First-principles data

a shorted capacitor of wurtzite AlN (0001) between Co-ended CoSi2(001) electrodes, 8 cation planes thick, fluorite-type CoSi2 strained to fit the film, abrupt single-domain model, at the interface that the polarization points away from / r²SCAN+rVV10 (remark: not checked against measurements; an electrode reconstructed) / interfacial N–Co contact density (N in the film, Co in the electrode): 12.0 per nm² / minimum d(N–Co) across the interface (film N, electrode Co): 1.88 angstrom / mean separation of film N and electrode Co atoms in contact across the interface: 2.12 angstrom / interfacial Al–Co contact density (Al in the film, Co in the electrode): 16.8 per nm² / minimum d(Al–Co) across the interface (film Al, electrode Co): 2.58 angstrom / mean separation of film Al and electrode Co atoms in contact across the interface: 2.74 angstrom